rhombohedral Ba4HfSnRu2O12 (space group R-3m) by MACE-MPA-0 (machine-learned potential) => C44 2.99 GPa, max. Γ phonon freq. (computed cell) 760.7 cm⁻¹, excess enthalpy over a mechanical mixture of R-3m Ba4HfRu3O12 and R-3m Ba4HfSn3O12 35.28 meV atom⁻¹, VRH Poisson's ratio 0.402
tetragonal CaAg2SnS4 (space group I-42m) by MACE-MPA-0+D3(BJ) (machine-learned potential) (remark: doubtful: it relaxed to a cell whose proportions differ from the given one's by over 8%) => C44 12.68 GPa, VRH Poisson's ratio 0.414
tetragonal Ti2MnIn (space group P4/mmm) by MACE-MPA-0 (machine-learned potential) (remark: doubtful: it relaxed to a cell whose proportions differ from the given one's by over 8%) => C44 28.63 GPa, VRH Poisson's ratio 0.356, longitudinal wave speed cL in a polycrystal 4.602 km/s, isotropic aggregate VS 2.174 km/s, θD from the mean sound velocity 288.1 K
Mg2FeGa3 (space group P63/mmc) by MACE-MPA-0 (machine-learned potential) => C44 42.72 GPa, VRH Poisson's ratio 0.252, longitudinal wave speed cL in a polycrystal 4.679 km/s, isotropic aggregate VS 2.694 km/s, θD from the mean sound velocity 350.4 K
ScCuIn (space group P63/mmc) by PET-OMat-S (machine-learned potential) => C44 34.73 GPa, VRH Poisson's ratio 0.294, longitudinal wave speed cL in a polycrystal 4.469 km/s, isotropic aggregate VS 2.413 km/s, θD from the mean sound velocity 300.8 K
rhombohedral Rh2Co5 (space group R-3m) by SevenNet-l3i5 (machine-learned potential) => C44 85.50 GPa, VRH Poisson's ratio 0.332, longitudinal wave speed cL in a polycrystal 6.055 km/s, isotropic aggregate VS 3.037 km/s, θD from the mean sound velocity 444.5 K
tetragonal SrRuFeGe2 (space group I-4m2) by PET-OMat-S (machine-learned potential) => C44 53.54 GPa, VRH Poisson's ratio 0.270
tetragonal Y2Sc2CSb2 (space group I4/mmm) by PET-MAD-S 1.6 (machine-learned potential) => C44 24.81 GPa, VRH Poisson's ratio 0.256, longitudinal wave speed cL in a polycrystal 4.849 km/s, isotropic aggregate VS 2.776 km/s, θD from the mean sound velocity 324.9 K
hexagonal HfNb2AlC2 (space group P63/mmc) by PET-OMat-S (machine-learned potential) => C44 144.6 GPa, VRH Poisson's ratio 0.224
tetragonal Y5PtTe4 (space group I4/mmm) by GGA-PBEsol => C44 25.19 GPa, VRH Poisson's ratio 0.287, longitudinal wave speed cL in a polycrystal 4.070 km/s, isotropic aggregate VS 2.223 km/s, θD from the mean sound velocity 245.4 K
Ta2Mo2CN3 (space group P3m1) by PET-OMat-S (machine-learned potential) => C44 227.2 GPa, VRH Poisson's ratio 0.259
Co2PtPdSi2 (space group P4mm) by PET-OMat-S (machine-learned potential) => C44 52.62 GPa, VRH Poisson's ratio 0.349
tetragonal Zr2SiGeO8 (space group I-4m2) by rigid-ion Morse (force field) => C44 74.94 GPa, VRH Poisson's ratio 0.323, longitudinal wave speed cL in a polycrystal 8.651 km/s, isotropic aggregate VS 4.421 km/s, θD from the mean sound velocity 655.8 K
tetragonal ZrIr2Cu (space group P4/mmm) by SevenNet-0 (machine-learned potential) => C44 50.89 GPa, VRH Poisson's ratio 0.388
hexagonal BaCaAs2 (space group P-6m2) by PET-OMat-S+D3(BJ) (machine-learned potential) => C44 26.47 GPa, VRH Poisson's ratio 0.294, longitudinal wave speed cL in a polycrystal 3.836 km/s, isotropic aggregate VS 2.072 km/s, θD from the mean sound velocity 219.6 K
tetragonal ZrTaCoSi2 (space group I-4m2) by PET-OMat-S (machine-learned potential) => C44 41.21 GPa, VRH Poisson's ratio 0.351, longitudinal wave speed cL in a polycrystal 5.388 km/s, isotropic aggregate VS 2.581 km/s, θD from the mean sound velocity 344.4 K
CoNbGe2 (space group P4/nmm) by MACE-MPA-0 (machine-learned potential) => C44 109.9 GPa, VRH Poisson's ratio 0.285, longitudinal wave speed cL in a polycrystal 5.878 km/s, isotropic aggregate VS 3.223 km/s, θD from the mean sound velocity 434.0 K
trigonal BaYPd2Ga2 (space group P-3m1) by PET-MAD-S 1.6 (machine-learned potential) => C44 19.02 GPa, VRH Poisson's ratio 0.348, longitudinal wave speed cL in a polycrystal 3.656 km/s, isotropic aggregate VS 1.763 km/s, θD from the mean sound velocity 206.4 K
tetragonal AuAsO4 (space group I-4) by MACE-MPA-0 (machine-learned potential) => C44 22.25 GPa, VRH Poisson's ratio 0.193, longitudinal wave speed cL in a polycrystal 3.423 km/s, isotropic aggregate VS 2.112 km/s, θD from the mean sound velocity 283.0 K
WMoCr (space group P3m1) by PET-OMat-S (machine-learned potential) => C44 131.0 GPa, VRH Poisson's ratio 0.301, longitudinal wave speed cL in a polycrystal 5.722 km/s, isotropic aggregate VS 3.052 km/s, θD from the mean sound velocity 415.7 K
Ti4RuPd (space group P4/mmm) by MACE-MPA-0 (machine-learned potential) => C44 70.90 GPa, VRH Poisson's ratio 0.330, longitudinal wave speed cL in a polycrystal 5.999 km/s, isotropic aggregate VS 3.024 km/s, θD from the mean sound velocity 403.6 K
orthorhombic BaPtSn3 (space group Fmm2) by SevenNet-l3i5 (machine-learned potential) => C44 13.04 GPa, VRH Poisson's ratio 0.399, longitudinal wave speed cL in a polycrystal 3.221 km/s, isotropic aggregate VS 1.321 km/s, θD from the mean sound velocity 146.8 K
tetragonal Rb5AuO2Te (space group P4/mmm) by r²SCAN => C44 7.14 GPa, VRH Poisson's ratio 0.300, longitudinal wave speed cL in a polycrystal 2.911 km/s, isotropic aggregate VS 1.555 km/s, θD from the mean sound velocity 159.8 K
tetragonal Rh4PtGa5 (space group P4/mmm) by MACE-MPA-0 (machine-learned potential) => C44 47.95 GPa, VRH Poisson's ratio 0.416, longitudinal wave speed cL in a polycrystal 4.514 km/s, isotropic aggregate VS 1.715 km/s, θD from the mean sound velocity 239.1 K
rhombohedral Sc3AlTe6 (space group R-3) by GGA-PBEsol => C44 32.48 GPa, excess enthalpy over a mechanical mixture of R-3 Sc2Te3 and R-3 Al2Te3 12.98 meV atom⁻¹, VRH Poisson's ratio 0.218, longitudinal wave speed cL in a polycrystal 3.649 km/s, isotropic aggregate VS 2.191 km/s, θD from the mean sound velocity 239.4 K
tetragonal ZrTiFe2 (space group P4/mmm) by PET-OMat-S (machine-learned potential) => C44 58.15 GPa, VRH Poisson's ratio 0.303, longitudinal wave speed cL in a polycrystal 5.972 km/s, isotropic aggregate VS 3.176 km/s, θD from the mean sound velocity 434.4 K
tetragonal MgLaSn (space group I4/mmm) by PET-OMat-S (machine-learned potential) => C44 26.27 GPa, VRH Poisson's ratio 0.231, longitudinal wave speed cL in a polycrystal 4.161 km/s, isotropic aggregate VS 2.462 km/s, θD from the mean sound velocity 264.1 K
trigonal CsInBiH (space group P3m1) by PET-MAD-S 1.6 (machine-learned potential) => C44 12.86 GPa, VRH Poisson's ratio 0.254, longitudinal wave speed cL in a polycrystal 2.565 km/s, isotropic aggregate VS 1.474 km/s, θD from the mean sound velocity 151.7 K
tetragonal ScTiAg4 (space group P4/mmm) by SevenNet-l3i5 (machine-learned potential) => C44 44.73 GPa, VRH Poisson's ratio 0.408
tetragonal BaAuAl2Ge (space group I4mm) by PET-MAD-S 1.6 (machine-learned potential) => C44 57.10 GPa, VRH Poisson's ratio 0.229, longitudinal wave speed cL in a polycrystal 4.241 km/s, isotropic aggregate VS 2.514 km/s, θD from the mean sound velocity 294.1 K
rhombohedral Hf4V3Fe3W2 (space group R-3m) by MACE-MPA-0 (machine-learned potential) => C44 54.94 GPa, max. Γ phonon freq. (computed cell) 280.1 cm⁻¹, VRH Poisson's ratio 0.336, longitudinal wave speed cL in a polycrystal 4.580 km/s, isotropic aggregate VS 2.276 km/s, θD from the mean sound velocity 301.0 K
tetragonal SrRuP (space group P4/nmm) by SevenNet-0 (machine-learned potential) => C44 3.57 GPa, VRH Poisson's ratio 0.319, longitudinal wave speed cL in a polycrystal 3.326 km/s, isotropic aggregate VS 1.713 km/s, θD from the mean sound velocity 194.5 K